Calculated properties

We ran RPBE//rev-vdW-DF2 on the reaction Ti(N(CH3)2)2Cl2(g) + 4 SiH3N(CH3)2(g) → TiSi2(s) + 6 CH3NCH2(g) + 2 SiH3Cl(g) + 6 H2(g) (remark: this method missed its lab check, putting depositions too far uphill) and found that its electronic reaction energy is 7.42 eV, its reaction free energy with each gas at 1 bar (200 °C) is 0.69 eV, its reaction free energy with each gas at 1 bar (300 °C) is -0.46 eV and its reaction free energy with each gas at 1 bar (400 °C) is -1.63 eV.